Formula; Space group; Method; Remark; Longitudinal acoustic velocity (polycrystalline average) [km/s]; Transverse sound velocity vt of the polycrystalline aggregate [km/s]; Debye temperature (elastic) [K]; observed
ZrFeH; No. 51; DFT-PBEsol; -; 5.730; 2.878; 430.2; -
CoNi3; R-3m; MACE-MPA-0 (machine-learned potential); -; 6.408; 3.484; 521.0; -
TaPtAl; No. 216; DFT-HSE06; -; 5.085; 2.749; 347.2; -
In3Ga2P5; C2; DFT-PBEsol; -; 5.197; 2.921; 339.8; -
PdSnS; No. 198; DFT-PBEsol; -; 4.859; 2.550; 318.2; -
Nb2WRh3Al6; No. 65; DFT-HSE06; -; 6.309; 3.464; 471.0; -
RuCo2Ni3Al6; No. 25; DFT-r2SCAN; -; 7.122; 4.094; 592.3; -
Rh2As2TeSe; No. 4; DFT-PBEsol; -; 5.479; 3.135; 392.8; -
Fe2Co5Ge; No. 55; DFT-PBEsol; -; 6.010; 3.056; 461.3; -
NaLiCaBr4; No. 8; DFT-PBEsol; doubtful; 2.658; 1.398; 153.1; -
Ba4O3; No. 215; MACE-MPA-0 (machine-learned potential); -; 2.852; 1.463; 152.3; -
Pd2Ni3PtSi4; No. 38; DFT-PBEsol; -; 5.551; 2.533; 366.6; -
Zr3SnO8; No. 215; DFT-PBEsol; -; 6.760; 2.891; 436.8; -
Hf7ZrSi2C4; No. 8; DFT-PBEsol; -; 5.437; 3.151; 420.3; -
Pd2Pt2SiGe; No. 74; DFT-r2SCAN; -; 4.168; 1.567; 212.4; -
CrIrGa2; No. 225; PET-OMat-S (machine-learned potential); -; 4.282; 2.009; 277.5; -
Nb6AgHg3; No. 38; DFT-PBEsol; -; 4.242; 2.062; 262.0; -
CoCrP2; Pmc21; DFT-PBEsol; -; 7.789; 4.549; 665.8; -
body-centered cubic Ta; -; SevenNet-0 (machine-learned potential); -; 3.598; 0.811; 104.7; longitudinal speed of sound = 4.146 km/s (bcc, zero-pressure term of linear pressure relation), transverse speed of sound = 2036 m/s, or 2.036 km/s (293 K), Debye temperature = 240 K (bcc)
Nb6Co2BiSb; No. 6; DFT-PBEsol; -; 4.996; 2.515; 321.9; -
Co3Ag; No. 187; DFT-PBEsol; -; 5.314; 2.563; 373.9; -
Fe4Pt2Pd2Ni; No. 12; DFT-PBEsol; -; 4.910; 2.352; 334.7; -
ZnCd3Hg2S6; No. 1; DFT-PBEsol; -; 3.909; 1.807; 210.5; -
LaMnAl3; No. 221; PET-OMat-S (machine-learned potential); -; 5.925; 3.544; 431.4; -